Calculated properties

a free-standing (111) film of 2 cation layers cut from polar orthorhombic (Pca21) HfO2, polar axis c, 1×2 cell, with 1 × (O²⁻ added on the positive face and O²⁻ taken off on the negative face) per 90 Å² cell, faces named by its polarization as cut / r²SCAN on r²SCAN+rVV10 geometries (remark: not checked against measurements) / bulk energy of the parent phase with respect to monoclinic P21/c bulk 61.7 meV per cation
wurtzite AlN with zirconium substituted on 18.8% of cation sites and a compensating cation-vacancy concentration of 6.25% of cation sites, σ = 0, monodomain, single SQS configuration, Al36Zr9N48 / DFT (PBEsol) (remark: not checked against measurements) / elastic constant C11 282 GPa / elastic constant C12 126 GPa / elastic constant C13 113 GPa / elastic constant C33 230 GPa / elastic constant C44 87 GPa
N_Se in freestanding 1L WSe2 (2H phase, biaxial strain ε = +2%) / r²SCAN+rVV10 (remark: not checked against measurements) / uncharged-defect formation energy (μ from N2 gas and solid Se) 1.35 eV
quartz (silicon(IV) oxide) in P3_221, Ge substitutional on Si neighboring a Ge substitutional on Si (GeSi–GeSi), charge -1, spin 1/2, about C1 symmetry, nucleus: Si with 4 O at 1.58 to 1.63 Å, 3.2 Å from the atom with the most spin / DD-PBE0 on HSE06 geometries (remark: this charge is never the stable one; the isotropic part lacks core polarization) / isotropic ²⁹Si hyperfine parameter A_iso -17.9 MHz / b(²⁹Si) (A∥ = a + 2b) -1.01 MHz
gas-phase dissociation GeHMe2Cl → GeHMeCl + CH3 / ωB97M-V//ωB97X-D3(BJ) (remark: not checked against measurements) / dissociation energy at 0 K 3.40 eV
loss of one H atom from adsorbed C2H5 to the surface, forming CH3CH* and H*, on Al-terminated CuAl2(001) (θ phase) / RPBE//rev-vdW-DF2 / E_a from the adsorbed reactant 1.64 eV
the reaction HCHO* → CH2* + O* on Cu(111) / RPBE//rev-vdW-DF2 / apparent activation energy relative to the gas-phase reactant 1.79 eV
gas-phase reaction SiH(CH3)3 + HCOOH → SiH(CH3)2(OCHO) + CH4 / PW6B95-D3(BJ)//ωB97X-D3(BJ) (remark: the same calculation in ωB97M-V missed its lab check on activation energies) / enthalpy of activation at 298 K (singlet pathway, from separated reactants) 155.0 kJ mol⁻¹
aluminium in Fm-3m / r2SCAN meta-GGA (remark: not checked against measurements) / bulk ballistic G/A along [001] (T = 300 K) 1.48 ×10¹⁵ S/m²
gas-phase ion-pair formation e⁻ + Se(OH)(OMe) → Se(OMe)⁺ + OH⁻ + e⁻ / B2GP-PLYP-D3(BJ)//ωB97X-D3(BJ) (remark: not checked against measurements) / thermochemical reaction threshold ΔE(0 K) 9.71 eV
clean Ru(0001), C atom (bonded to H and 2 C; one of 3 alike) of intact adsorbed benzene, θ = 0.99 nm⁻² / r²SCAN ΔSCF on r²SCAN+rVV10 geometries (remark: its lab check passed, but had no case like this) / C 1s BE (vs. E_F, one-point calibration to experiment) 284.52 eV
tetragonal (P42/nmc) ZrO2 with Si on 12.5% of the cation sites, the dopants occupying adjacent cation planes in turn, normal to the c axis of the polar phase, Zr28Si4O64 periodic cell, no epitaxial constraint, relaxed lattice / r²SCAN+rVV10 (remark: the tetragonal cell is distorted, and is tetragonal only on average) / Z*(Si), mean 3.96 e / Z*(Zr), mean 5.36 e / Z*(O), mean -2.59 e